Crystal  Space group  Case  Method  Remark  Result
the third transition state in the aqueous cleavage of the Si-N bond of Si(NH2)(OH)2-NHSiH3 (a cluster model of silicon nitride) by HO2⁻ (keeping its O-O bond)  -  3 further explicit waters, etchant at 1 mol/L, associative path; at this point: Si-N breaks  B3LYP-D4/C-PCM  -  Si–N_LG distance (LG: leaving group) 2.664 Å; imaginary frequency (absolute value) 132 cm⁻¹
clean p(2×2)-reconstructed Ge(100) surface with asymmetric (buckled) dimers after uptake of 7.8 I atoms/nm²  -  reaction I(g) → I(surface), A = 1.28 nm² per surface cell  RPBE//r²SCAN+rVV10  r2SCAN+rVV10 missed its lab check on metals; a rebuilt layer, which a real surface needn't reach  average reaction energy from zero to this coverage -1.72 eV
polar orthorhombic HfO2  Pca21, no. 29  La–C complex (La(Hf)–C(O)), most favourable atomic arrangement for each defect charge  r²SCAN  not checked against measurements  ΔV_rel (q = +1, EF = EV) 16.7 Å³; relaxation volume in charge state +1 with the Fermi level at the conduction band minimum 18.4 Å³; dΔE_f/dε for (001) in-plane biaxial strain (positive in tension), q = +1, εF = 0 at the VBM -421 meV/%; strain coefficient of the formation energy for uniaxial stress along [100], tension positive, charge state q = +1, EF = VBM -259 meV/%
the second transition state in the aqueous oxidation of the Si-Si bond of Si(OH)F-Si on an edge of a ten-atom cage cut from silicon and capped with H, as on a (100) face (a cluster model of silicon) by H2O2 with NH3  -  3 further explicit waters, etchant at 1 mol/L, its parts already together, multistep oxidation; at this point: Si-O forms, Si-Si breaks, O-O breaks and H transfer  ωB97M-V/SMD//B3LYP-D4  -  Si-Si WBO (bond to leaving group) 0.64; IAO-derived charge of the silicon center 1.30 e; intrinsic atomic orbital (IAO) charge of the departing silicon -0.05 e
Cu(111)/double-layer graphene coincidence interface containing Pd  -  one solute per 0.66 nm² of interface, 12:13 surface-cell match, rotation angle 16.1°, graphene under -1.5% and -1.5% in-plane strain  RPBE+D4  the same calculation in r2SCAN missed its lab check; an idealized interface, with no sites tried inside the graphene  Rice-Wang strengthening energy per solute atom (negative if embrittling) with the solute on the graphene fracture surface 3.22 eV
amorphous In-Ga-Zn-O (In:Ga:Zn = 2:3:1)  -  Ga atom (neighbours O at 1.75, 1.78 and 1.83 Å; nearest metal Ga at 3.16 Å; 2.06 Å from the defect) at an O vacancy (charge +2; the missing O was bonded to 2 In and 1 Ga; nearest metals In at 1.7 Å, Ga at 2.1 Å, In at 2.5 Å, Ga at 2.8 Å and Zn at 3.0 Å)  r²SCAN  not checked against measurements; a learned potential made the glass; includes a lasting rearrangement of the glass; without the cell's charged background, about 0.2 eV higher per unit of positive charge; with the core hole its sign may differ  initial-state ΔBE(Ga 1s) vs. the Ga mean in the defect-free film 1.08 eV; initial-state ΔBE(Ga 1s) vs. the same atom without the defect 1.21 eV
hydroxylated α-cristobalite SiO2(101) (single silanols, 4.9 OH/nm²)  -  band of the bend of OH bonded to La (one mode per cell) at the reacting site after the step La-O-H* + HfCl4 → La-O-HfCl3* + HCl (earlier: LaCp3 binds at O-H and loses Cp as CpH, then H2O replaces the grafted group's Cp with OH, releasing CpH (twice)), A_cell = 1.6 nm²  rev-vdW-DF2  such values missed their lab check in r2SCAN+rVV10; the product may have lower forms; less sure, as it couples to atoms that were held  harmonic vibrational frequency 443 cm⁻¹
gas-phase protolysis NbH3Cp2 + CH3OH → NbH3(CH3O)Cp + CpH  -  -  r²SCAN-D4//ωB97X-D3(BJ)  the same calculation in ωB97M-V missed its lab check on activation energies  ΔH‡ (298 K, singlet path, vs. separated reactants) 120.5 kJ/mol
amorphous indium-gallium oxide (1:1 In:Ga)  -  O atom (bonded to 2 In and 1 Ga; 2.83 Å from the defect) at an O vacancy holding one H (charge -1; as H on metal; the missing O was bonded to 1 In and 2 Ga; nearest metals Ga at 1.7 Å, In at 2.0 Å, Ga at 3.0 Å, Ga at 3.5 Å and Ga at 3.5 Å)  LAK on r²SCAN geometries  such values missed their lab check; a learned potential made the glass; it may ionize in a larger cell; metals trap two of the electrons, and in HSE06 such forms are almost never as stable as charge +1; includes a lasting rearrangement of the glass  electric quadrupole coupling constant C_Q of the O-17 nucleus 5.42 MHz
SiH2Cl2/diamond(100)-2×1 (bare, symmetric dimers)  -  coverage 0.99 per nm², reacted: split into SiHCl2 (on C) and H (on C), 1 Si-H bond opened  rev-vdW-DF2//r²SCAN+rVV10  the same calculation in r2SCAN+rVV10 missed its lab check; other products may be lower  adsorption energy of the reacted state relative to the gas-phase molecule (negative if exothermic) -3.88 eV
6-layer MoS2 with AbA BcB CaC AbA BcB CaC stacking  -  stacking written from the bottom layer up, anion sites capitalized  rev-vdW-DF2  not checked against measurements; this method probably binds layers somewhat too strongly  per-interface interlayer cohesive energy 22.67 meV Å⁻²
NO adsorbed on Ru(0001) with a precoverage of 4.9 C2H5 nm⁻²  -  lateral cell area: 1.02 nm²  RPBE//rev-vdW-DF2  the same calculation in rev-vdW-DF2 missed its lab check on clean surfaces; the layer has a lower arrangement that the search missed; the search may have missed a lower arrangement of the layer  adsorption energy, with more negative values meaning stronger binding -1.90 eV; E_ads − E_ads(clean surface), positive if weaker 0.28 eV
SiH2I2 adsorbed on Si-terminated NbSi2(10-12) precovered with 7.8 CH3O per nm²  -  1.53 nm² cell  r²SCAN+rVV10//rev-vdW-DF2  the same calculation in rev-vdW-DF2 missed its lab check on clean surfaces; the surface itself rearranges; it may split as it lands  adsorption energy, with more negative values meaning stronger binding -0.40 eV
GaAs(110), with one OH on each top Ga and one H on each top As  -  etch step *Ga + *AsH + HF(g) + NH3(g) → *Ga-F + *AsH-H + NH3(g) (HF splitting its H-F bond over Ga and AsH, with NH3 as the proton's relay), 1.35 nm² cell  transition-state theory on RPBE//r²SCAN+rVV10  not checked against measurements; the products lie above the transition state; the surface is metastable, as it has a lower form; this method's largest rise lies between other states  lg(k/s⁻¹) at 25 °C, reactant state an intermediate -9.9; lg(k/s⁻¹) at 250 °C, reactant state an intermediate 0.8; lg(k/s⁻¹) at 600 °C, reactant state an intermediate 6.7
CHNH2–H bond-breaking step CH2NH2* → CHNH2* + H* on Al-terminated D023-ZrAl3(110)  -  -  optB88-vdW//rev-vdW-DF2  not checked against measurements  ΔEr (each adsorbed species calculated separately) 0.89 eV
O vacancy with added F near the interface of amorphous Al2O3 on monolayer WSe2  -  depth in a-Al2O3 = 1.7 Å, relative to interface 1  HSE06+D3(BJ)  one site in one model; not checked against measurements  passivation reaction energy (negative = exothermic) with F2 molecules as the reservoir, EF at mid-gap of monolayer WSe2 -5.22 eV; passivation reaction energy (negative if exothermic) from HF, releasing 1/2 H2 (Fermi level at mid-gap of monolayer WSe2) -2.32 eV
aqueous oxidation of the Ge-Ge bond of GeH3-GeH3 (a cluster model of germanium) by ClO⁻  -  extra explicit H2O: 3, etchant: 1 mol/L, mechanism: one-step oxidation  LC-ωPBE-D3(BJ)/SMD//B3LYP-D4  this method missed its lab check; only the oxidant's O transfer was searched, and its Cl transfer may be much faster; ωB97M-V's barriers for Ge and SiGe are far above those from measured etch rates  Gibbs energy of activation at 25 °C taken as the largest increase from the reactants or any preceding minimum 161.0 kJ/mol; log10 of the pseudo-first-order Eyring rate constant per bond in s⁻¹ at 25 °C and 1 mol/L etchant -15.4
pristine Ir(111)  -  surface Ir atom (bonded to 9 Ir, and to Co of the adsorbate; level with the adsorbate-free surface's top heavy atom) beside reacted Co(CO)3(NO) (split into C2CoNO3 (on Ir) and CO (on Ir)), coverage 0.98 × 10¹⁴ cm⁻²  RPBE ΔSCF on r²SCAN+rVV10 geometries  its lab check passed, but had no case like this; other products may be lower  Ir 4f7/2 core-level binding energy (CLBE, Fermi-level reference, aligned to one measured peak) 60.36 eV; Ir 4f7/2 binding energy shift relative to the substrate peak -0.45 eV
cubic BAs  F-43m, no. 216  N substituting for As at the (111) coherent twin boundary, rotation-type twin, total supercell charge 0  PBEsol on rescaled r²SCAN geometries (VASP)  not checked against measurements  segregation energy at the site closest to the fault plane (negative = bound) 0.085 eV; minimum segregation energy among sites near the fault, negative if attractive 0.003 eV
otherwise H-covered Si(001)-2×1  -  reaction P(SiH3)3(g) → P(SiH3)2* + SiH3* (dissociative adsorption) at neighbouring atoms of two dimers in one row (bare Si and bare Si), 2.36 nm² cell  transition-state theory on rev-vdW-DF2//r²SCAN+rVV10  r2SCAN+rVV10 missed its lab check on barriers; a lower path may exist  log10 k_ads→TS (k in s⁻¹) at 400 °C 11.8; log10 k_ads→TS (k in s⁻¹) at 600 °C 12.0; log10 k_ads→TS (k in s⁻¹) at 800 °C 12.1; log10 k_ads→TS (k in s⁻¹) at 1000 °C 12.2
zinc-blende InP  F-43m  C on P's site next to a vacancy of P, charge +2, Cs symmetry, local vibrational mode: the 3rd highest of 3, mainly a stretch of In-C  r²SCAN  -  harmonic vibrational frequency shift on substituting ¹³C for the defect's ¹²C -17.5 cm⁻¹
added nitrogen atom in amorphous TiN  -  average over simulation cells, without tunneling correction  r²SCAN + harmonic transition-state theory  not checked against measurements; a most stable site has a host atom moved to another place, and a lower one may have been missed; exchange with the host's own atoms wasn't searched, and may be easier; for H in metallic glasses such barriers are mostly above the measured ones; a learned potential made the glass; may be off by several orders of magnitude  lg(D/(m²·s⁻¹)) at 25 °C -67.7; lg(D/(m²·s⁻¹)) at 100 °C -55.4; lg(D/(m²·s⁻¹)) at 400 °C -33.6
amorphous indium-zinc oxide (1:2 In:Zn)  -  O atom (bonded to 4 Zn; 2.99 Å from the defect) at an O vacancy holding one H (charge +1; as H on metal; the missing O was bonded to 2 In and 2 Zn; nearest metals Zn at 2.0 Å, In at 2.1 Å, Zn at 2.1 Å, In at 2.5 Å and Zn at 2.9 Å)  r²SCAN  not checked against measurements; a learned potential made the glass; without the cell's charged background, about 0.2 eV higher per unit of positive charge; with the core hole its sign may differ  initial-state ΔBE(O 1s) vs. the O mean in the defect-free film -0.18 eV; initial-state ΔBE(O 1s) vs. the same atom without the defect 0.11 eV
orthorhombic RhSi  Pnma, no. 62  vacancy-assisted Re migration, Rh-site species + V_Rh pair, cell setting with b < a < c  optB86b-vdW on r²SCAN geometries  not checked against measurements; activation energies built on it missed their lab check  migration barrier Em (∥ [010]) 2.92 eV; upper bound on the migration barrier within the (001) plane 3.00 eV; upper bound on the barrier to 3D long-range migration, Em 3.68 eV; peak energy of the highest impurity–vacancy exchange step, measured from the most strongly bound impurity–vacancy pair 2.92 eV
transition state of the gas-phase ligand exchange MoO2(acac)2 + SiH3N(CH3)2 → MoO2(N(CH3)2)(acac) + SiH3OC(CH3)(CHC(CH3)(O))  -  singlet path, step 2 of 2; acac: acetylacetonate  ωB97X-D3(BJ)  -  separation of the silicon and oxygen atoms between which the reaction forms a bond 1.72 Å; MBO(Si–O) for the bond formed during the reaction 0.98
tetragonal P4mm PbZr0.5Ti0.5O3(001) slab between two Ni-terminated NiAl(001) contacts held at the same potential  -  16 cation planes thick, ending in (Zr,Ti)O2 below and PbO above, ordered alloy, CsCl-type NiAl strained to fit the film, abrupt single-domain model, polarized away from the top interface, planes counted from the interface that the polarization points away from  r²SCAN+rVV10  not checked against measurements  average cation Bader charge in cation layer 13 1.40 e; average cation Bader charge in cation layer 14 2.47 e; average cation Bader charge in cation layer 15 1.39 e; average cation Bader charge in cation layer 16 2.16 e
the aqueous cleavage of the In-O bond of In(OH)2(H2O)-OIn(OH)2(H2O) (a cluster model of In2O3) by HO2⁻ (keeping its O-O bond)  -  3 further explicit waters, etchant at 1 mol/L, a path on which the metal first binds the new group  PBE0-D3(BJ)/SMD//B3LYP-D4  this method missed its lab check; includes the metal's uptake of water; the metal may hold too few waters; forms with a further bridge, which can be much lower, were left out  Gibbs free energy change from the isolated reactants to transition state 3 (indium–oxygen bond scission) at 25 °C -31.3 kJ/mol; ΔG of the product complex vs. separated reactants (25 °C) -34.2 kJ/mol
non-crystalline As2Se3  -  one triplet O2 molecule, solute at rest in its lowest-energy site in one amorphous cell, centred 2.79 Å from the nearest atom of the solute-free host, minimum solute–host separation r(O–As) = 2.81 Å  r²SCAN+rVV10  a learned potential made the glass; the search can miss sites where the gas takes an electron or reacts  overall charge on the molecule by Bader partitioning -0.17 e; spin moment on the molecule normalized to the free-molecule value 0.93; molecular bond distance d_mol 1.240 Å; largest shift in position of a host atom 0.40 Å; glass strain energy 0.07 eV
orthorhombic Pca2_1 HfO2:Mg (3.12% of cation sites) with compensating vacancies on 1.56% and additional uncompensated vacancies on 3.12% of the O sites  -  zero stress, one Hf31MgO61 special quasirandom structure (SQS)  r²SCAN+rVV10  not checked against measurements  a-axis length 5.221 Å; b lattice parameter 5.010 Å; c-axis lattice parameter 5.040 Å
amorphous Al2O3 (bare surface)  -  one impact of a neutral 50 eV Ar atom, perpendicular impact on a slab at 0 K, lateral offsets of 0.79 Å from O lying 0.6 Å below the uppermost host atom and 0.88 Å from Al lying 1.2 Å below it, depth negative above that atom  r²SCAN molecular dynamics  one trajectory, not a mean; a learned potential made the glass  kinetic energy (KE) of the substrate atoms at a simulation time of 0.8 fs 0.00 eV; kinetic energy (KE) of the substrate atoms at a simulation time of 5 fs 0.00 eV; kinetic energy (KE) of the substrate atoms at a simulation time of 9.2 fs 0.03 eV; kinetic energy (KE) of the substrate atoms at a simulation time of 13.4 fs 1.13 eV; kinetic energy (KE) of the substrate atoms at a simulation time of 19 fs 11.71 eV; kinetic energy (KE) of the substrate atoms at a simulation time of 20 fs 14.50 eV
bare NiAl(110) surface  -  ordered monolayer of the thiol C11H25NS (R-SH → RS* + ½ H2, R = 11-aminoundecyl), 3.46 × 10¹⁴ molecules/cm², 2 per cell  BEEF-vdW on rev-vdW-DF2 geometries  not checked against measurements  reaction energy per molecule relative to the uncoated surface and gas-phase molecules (negative = favorable) -1.55 eV; work function of the bare surface 4.91 eV
amorphous gallium-zinc oxide (1:1 Ga:Zn)  -  H atom (of a hydroxyl; nearest O at 1.019 and 1.53 Å; its O has Ga at 1.98 Å (which has 5 O), Zn at 1.98 Å (4 O), Zn at 2.00 Å (4 O)) at interstitial H (charge +1; as a hydroxyl; nearest metals Zn at 2.3 Å, Ga at 2.3 Å, Zn at 2.4 Å, Ga at 2.6 Å and Ga at 2.6 Å)  LAK on r²SCAN geometries  such values missed their lab check, which had only other elements; a learned potential made the glass  ²H quadrupole coupling constant C_Q 0.144 MHz; quadrupolar asymmetry parameter ηQ 0.05